Task: estimate the harmonic transition-state theory on optB88-vdW//rev-vdW-DF2 result for the surface reaction CH3C(O)NC(ads) + O(ads) → CH2C(O)NC(ads) + OH(ads) on Ru(10-15) (remark: the same calculation in rev-vdW-DF2 missed its lab check on barriers; the barrier may be too low, as DFT didn't follow the whole path).
Answer: log10 of the forward rate constant in s⁻¹ (200 °C, per site at unit coverages) -2.2, log10 of the forward rate constant in s⁻¹ (300 °C, per site at unit coverages) 0.3, log10 of the forward rate constant in s⁻¹ (400 °C, per site at unit coverages) 2.1 and log10 of the backward rate constant in s⁻¹ (300 °C, per site at unit coverages) 2.3

Q: What does harmonic transition-state theory on rev-vdW-DF2 give for the reaction MoH2(EtCp)2* → MoH2(cyclo[C(CH2CH2)CHCHCHCH])(EtCp)* + H* on Mo(110) (remark: this method missed its lab check on barriers; it probably has a faster way to split)?
A: The log10 of the forward rate constant in s⁻¹ (200 °C) is 6.3, the log10 of the forward rate constant in s⁻¹ (300 °C) is 7.4, the log10 of the forward rate constant in s⁻¹ (400 °C) is 8.1, the log10 of the backward rate constant in s⁻¹ (300 °C, per site at unit coverages) is 2.9 and the log10 of the reaction probability per collision from the gas (300 °C) is 0.0.

Q: What does harmonic transition-state theory on rev-vdW-DF2 give for the reaction SiH2I* → SiH2* + I* on Si-terminated C49-TiSi2(021) (axes a < c < b) (remark: this method missed its lab check on barriers)?
A: The log10 of the forward rate constant in s⁻¹ (200 °C) is 9.5, the log10 of the forward rate constant in s⁻¹ (300 °C) is 10.1, the log10 of the forward rate constant in s⁻¹ (400 °C) is 10.5 and the log10 of the backward rate constant in s⁻¹ (300 °C, per site at unit coverages) is 5.6.

Task: estimate the harmonic transition-state theory on optB88-vdW//rev-vdW-DF2 result for the reaction CHCHCCCH2CHC* → CCHCH2CCCHC* + H* on Ir(111) (remark: the same calculation in rev-vdW-DF2 missed its lab check on barriers).
Answer: log10 of the forward rate constant in s⁻¹ (200 °C) 4.8, log10 of the forward rate constant in s⁻¹ (300 °C) 6.3, log10 of the forward rate constant in s⁻¹ (400 °C) 7.4 and log10 of the backward rate constant in s⁻¹ (300 °C, per site at unit coverages) 7.9

Task: estimate the harmonic transition-state theory on optB88-vdW//rev-vdW-DF2 result for *Al(C2H5)I2 → *Al(C2H5)I + *I on theta-CuAl2(001) (Al-terminated) (remark: the same calculation in rev-vdW-DF2 missed its lab check on barriers).
Answer: log10 of the forward rate constant in s⁻¹ (200 °C) 10.7, log10 of the forward rate constant in s⁻¹ (300 °C) 11.1, log10 of the forward rate constant in s⁻¹ (400 °C) 11.3, log10 of the backward rate constant in s⁻¹ (300 °C, per site at unit coverages) 11.8 and log10 of the reaction probability per collision from the gas (300 °C) 0.0

Task: estimate the harmonic transition-state theory on r2SCAN+rVV10//rev-vdW-DF2 result for the reaction CHCHCHCCCHO* + O* → CCHCHCCCHO* + OH* on Rh(211) (remark: the same calculation in rev-vdW-DF2 missed its lab check on barriers; the slab's lower magnetic state isn't used).
Answer: log10 of the forward rate constant in s⁻¹ (200 °C, per site at unit coverages) 0.6, log10 of the forward rate constant in s⁻¹ (300 °C, per site at unit coverages) 2.7, log10 of the forward rate constant in s⁻¹ (400 °C, per site at unit coverages) 4.2 and log10 of the backward rate constant in s⁻¹ (300 °C, per site at unit coverages) -2.7

Q: What does harmonic transition-state theory on RPBE//rev-vdW-DF2 give for the elementary step AlBrI3* → AlI3* + Br* at the Al/Sc-terminated (111) surface of Al3Sc (remark: a lower path, on which other bonds change too, may exist)?
A: The log10 of the forward rate constant in s⁻¹ (200 °C) is 4.0, the log10 of the forward rate constant in s⁻¹ (300 °C) is 5.6, the log10 of the forward rate constant in s⁻¹ (400 °C) is 6.7 and the log10 of the backward rate constant in s⁻¹ (300 °C, per site at unit coverages) is -0.9.

Task: estimate the harmonic transition-state theory on rev-vdW-DF2 result for the reaction SiF* → F* + Si* on Si-terminated NbSi2(10-12) (remark: this method missed its lab check on barriers; the surface itself rearranges).
Answer: log10 of the forward rate constant in s⁻¹ (200 °C) -0.6, log10 of the forward rate constant in s⁻¹ (300 °C) 1.8, log10 of the forward rate constant in s⁻¹ (400 °C) 3.4 and log10 of the backward rate constant in s⁻¹ (300 °C, per site at unit coverages) 4.7

Q: What does harmonic transition-state theory on rev-vdW-DF2 give for the reaction cyclo[C(CH2CH3)(SiI2)CHCHCHCH]* → cyclo[C(CH2CH3)(SiI)CHCHCHCH]* + I* on Ni-terminated δ-Ni2Si(100) (axes b < a < c) (remark: this method missed its lab check on barriers)?
A: The log10 of the forward rate constant in s⁻¹ (200 °C) is 10.3, the log10 of the forward rate constant in s⁻¹ (300 °C) is 10.6, the log10 of the forward rate constant in s⁻¹ (400 °C) is 10.9 and the log10 of the backward rate constant in s⁻¹ (300 °C, per site at unit coverages) is 5.0.

Task: estimate the harmonic transition-state theory on RPBE//rev-vdW-DF2 result for the elementary reaction Ta(NH2)Cl* + H* → Ta(NH2)* + HCl* on ε-TaN(10-11) with N termination (remark: freeing the products takes more than this barrier; only an estimate, as no saddle converged; a reactant or product has no intact minimum).
Answer: log10 of the forward rate constant in s⁻¹ (200 °C, per site at unit coverages) -19.2, log10 of the forward rate constant in s⁻¹ (300 °C, per site at unit coverages) -13.5 and log10 of the forward rate constant in s⁻¹ (400 °C, per site at unit coverages) -9.5

Q: What does harmonic transition-state theory on rev-vdW-DF2 give for the reaction Rh(Cp)* → Rh* + (Cp)* on Al/Rh-terminated RhAl(110) (remark: this method missed its lab check on barriers; a much lower path may exist; DFT didn't follow the whole path)?
A: The log10 of the forward rate constant in s⁻¹ (200 °C) is -6.7, the log10 of the forward rate constant in s⁻¹ (300 °C) is -3.3, the log10 of the forward rate constant in s⁻¹ (400 °C) is -0.9 and the log10 of the backward rate constant in s⁻¹ (300 °C, per site at unit coverages) is 4.2.

Task: estimate the harmonic transition-state theory on rev-vdW-DF2 result for the decomposition of adsorbed Mo(N(CH3)2)(NH2) to adsorbed Mo(NH2) and N(CH3)2 on the (001) surface of β-Mo2N terminated by molybdenum and nitrogen (remark: this method missed its lab check on barriers; the saddle has no imaginary mode on a rigid slab; an earlier saddle may be higher).
Answer: log10 of the forward rate constant in s⁻¹ (200 °C) 0.5, log10 of the forward rate constant in s⁻¹ (300 °C) 2.6, log10 of the forward rate constant in s⁻¹ (400 °C) 4.2 and log10 of the backward rate constant in s⁻¹ (300 °C, per site at unit coverages) 11.0

Q: What does harmonic transition-state theory on r2SCAN+rVV10//rev-vdW-DF2 give for the reaction Sc(MeCp)2* → Sc(cyclo[C(CH2)CHCHCHCH])(MeCp)* + H* on Sc/Si-terminated ScSi(010) (axes c < a < b) (remark: the same calculation in rev-vdW-DF2 missed its lab check on barriers; the barrier may be too low, as DFT didn't follow the whole path)?
A: The log10 of the forward rate constant in s⁻¹ (200 °C) is 1.0, the log10 of the forward rate constant in s⁻¹ (300 °C) is 3.1, the log10 of the forward rate constant in s⁻¹ (400 °C) is 4.6 and the log10 of the backward rate constant in s⁻¹ (300 °C, per site at unit coverages) is 2.7.

Task: estimate the harmonic transition-state theory on optB88-vdW//rev-vdW-DF2 result for the elementary step CH3NH2* → CH3NH* + H* at the Al/Ir-terminated (110) surface of IrAl (remark: the same calculation in rev-vdW-DF2 missed its lab check on barriers).
Answer: log10 of the forward rate constant in s⁻¹ (200 °C) 5.3, log10 of the forward rate constant in s⁻¹ (300 °C) 6.7, log10 of the forward rate constant in s⁻¹ (400 °C) 7.7, log10 of the backward rate constant in s⁻¹ (300 °C, per site at unit coverages) 4.0 and log10 of the reaction probability per collision from the gas (300 °C) -1.2

Task: estimate the harmonic transition-state theory on r2SCAN+rVV10//rev-vdW-DF2 result for the reaction CH2C(N)N* → CH2CN* + N* on Ni/Si-terminated NiSi(111) (remark: the same calculation in rev-vdW-DF2 missed its lab check on barriers).
Answer: log10 of the forward rate constant in s⁻¹ (200 °C) -1.2, log10 of the forward rate constant in s⁻¹ (300 °C) 1.5, log10 of the forward rate constant in s⁻¹ (400 °C) 3.4 and log10 of the backward rate constant in s⁻¹ (300 °C, per site at unit coverages) 1.5

Q: What does harmonic transition-state theory on r2SCAN+rVV10//rev-vdW-DF2 give for CH4* → CH3* + H* on Al-precovered Al/Ni-terminated NiAl(110) (12.8 Al/nm²) (supercell area of 0.94 nm²) (remark: the same calculation in rev-vdW-DF2 missed its lab check on clean surfaces' barriers)?
A: The log10 of the forward rate constant in s⁻¹ (200 °C) is -5.2, the log10 of the forward rate constant in s⁻¹ (300 °C) is -2.6, the log10 of the forward rate constant in s⁻¹ (400 °C) is -0.7 and the log10 of the reaction probability per collision from the gas (300 °C) is -13.7.

Q: What does harmonic transition-state theory on r2SCAN+rVV10//rev-vdW-DF2 give for the reaction Al(CH3)3F* → Al(CH3)3* + F* on Al-terminated RuAl(100) precovered with 16.7 F per nm² (supercell area of 1.07 nm²) (remark: the same calculation in rev-vdW-DF2 missed its lab check on clean surfaces' barriers; the surface itself rearranges; an adsorbed state may be short-lived; the barrier may be far too high, as the path may not begin at the reactant's lowest pose; the saddle has no imaginary mode on a rigid slab; the layer rearranges into a higher form than its reference, and a lower one may exist; the search may have missed a lower arrangement of the layer)?
A: The log10 of the forward rate constant in s⁻¹ (200 °C) is 5.0, the log10 of the forward rate constant in s⁻¹ (300 °C) is 6.2, the log10 of the forward rate constant in s⁻¹ (400 °C) is 7.1 and the log10 of the backward rate constant in s⁻¹ (300 °C, per site at unit coverages) is 6.3.

Q: What does harmonic transition-state theory on r2SCAN+rVV10//rev-vdW-DF2 give for the reaction iPr-dad* → CH3CH(CH3)NCHCNCH(CH3)CH3* + H* on Si-terminated CoSi2(111) (iPr-dad: 1,4-diisopropyl-1,4-diazabutadiene) (remark: the same calculation in rev-vdW-DF2 missed its lab check on barriers; the barrier may be too low, as DFT didn't follow the whole path)?
A: The log10 of the forward rate constant in s⁻¹ (200 °C) is 8.8, the log10 of the forward rate constant in s⁻¹ (300 °C) is 9.7, the log10 of the forward rate constant in s⁻¹ (400 °C) is 10.4, the log10 of the backward rate constant in s⁻¹ (300 °C, per site at unit coverages) is 6.1 and the log10 of the reaction probability per collision from the gas (300 °C) is 0.0.

Task: estimate the harmonic transition-state theory on optB88-vdW//rev-vdW-DF2 result for the reaction CuCl* + SiH3* → Cu* + SiH3Cl* on Cu(111) (remark: the same calculation in rev-vdW-DF2 missed its lab check on barriers; the saddle is only one stage's, and another may be higher; DFT didn't follow the whole path).
Answer: log10 of the forward rate constant in s⁻¹ (200 °C, per site at unit coverages) 5.3, log10 of the forward rate constant in s⁻¹ (300 °C, per site at unit coverages) 6.4, log10 of the forward rate constant in s⁻¹ (400 °C, per site at unit coverages) 7.2 and log10 of the backward rate constant in s⁻¹ (300 °C, per site at unit coverages) 12.2

Task: estimate the harmonic transition-state theory on optB88-vdW//rev-vdW-DF2 result for MoF* → Mo* + F* on Si-terminated tetragonal MoSi2(112) (remark: the same calculation in rev-vdW-DF2 missed its lab check on barriers).
Answer: log10 of the forward rate constant in s⁻¹ (200 °C) 5.4, log10 of the forward rate constant in s⁻¹ (300 °C) 6.6, log10 of the forward rate constant in s⁻¹ (400 °C) 7.4 and log10 of the backward rate constant in s⁻¹ (300 °C, per site at unit coverages) 7.7

Task: estimate the harmonic transition-state theory on optB88-vdW//rev-vdW-DF2 result for the reaction Ti(NH3)F* → Ti(NH2)(HF)* on N/Ti-terminated TiN(100) (remark: the same calculation in rev-vdW-DF2 missed its lab check on barriers; only an estimate, as no saddle converged; a reactant or product has no intact minimum).
Answer: log10 of the forward rate constant in s⁻¹ (200 °C) -4.6, log10 of the forward rate constant in s⁻¹ (300 °C) -1.4 and log10 of the forward rate constant in s⁻¹ (400 °C) 0.9